crystal & symmetry & method & result & measured \\
\hline
lead telluride PbTe3 & P4/mmm, tetragonal & r²SCAN & density 7.27 g/cm³; energy above competing phases 65 meV/atom; cohesive energy 2.59 eV/atom; states at Fermi level 0.38 per eV per atom & - \\
barium copper antimonide BaCuSb2 & P4/nmm, tetragonal & r²SCAN+rVV10 & density 6.46 g/cm³; energy above competing phases 54 meV/atom; cohesive energy 3.62 eV/atom; states at Fermi level 0.51 per eV per atom & - \\
Pr2NbO4(AsO4) & I-4m2 & r²SCAN & density 5.18 g/cm³; energy above competing phases 48 meV/atom & - \\
B1 SrSe & - & r²SCAN+rVV10 & density 4.55 g/cm³; cohesive energy 4.71 eV/atom & density 4.54 g/cm³, cohesive energy 776 kJ/mol (heats of formation) \\
PaSbO5 & Pmma, orthorhombic & r²SCAN & density 7.23 g/cm³; energy above competing phases 91 meV/atom; cohesive energy 5.87 eV/atom & - \\
calcium indium arsenide Ca3In2As4 & Pnnm, orthorhombic & r²SCAN & density 4.63 g/cm³; energy above competing phases -17 meV/atom; cohesive energy 3.54 eV/atom & Ca3In2As4 (orthorhombic): density 4.69 g/cm³ (calculated from X-ray cell) \\
Sr16Ge15VO48 & Fm-3m, cubic & r²SCANh & density 6.29 g/cm³; energy above competing phases 76 meV/atom & - \\
Nb3Se4 & P63/m & r²SCAN & density 6.41 g/cm³; energy above competing phases -48 meV/atom; cohesive energy 5.23 eV/atom; states at Fermi level 0.46 per eV per atom & - \\
CuF & Fm-3m & r²SCAN & density 6.04 g/cm³; cohesive energy 3.34 eV/atom; states at Fermi level 0.616 per eV per atom & - \\
nickel iridium silicide NiIrSi & Pnma, orthorhombic & r²SCAN & density 12.69 g/cm³; energy above competing phases 44 meV/atom; cohesive energy 6.02 eV/atom; states at Fermi level 0.66 per eV per atom & - \\
spinel CdIn2O4 & Fd-3m, cubic & r²SCAN & density 6.93 g/cm³; energy above competing phases -17 meV/atom; cohesive energy 4.16 eV/atom & density 6.92 g/cm³ (spinel, powder) \\
palladium gallium germanide Pd4GaGe & Pnma, orthorhombic & r²SCAN & density 10.42 g/cm³; energy above competing phases 23 meV/atom; cohesive energy 4.41 eV/atom; states at Fermi level 0.31 per eV per atom & - \\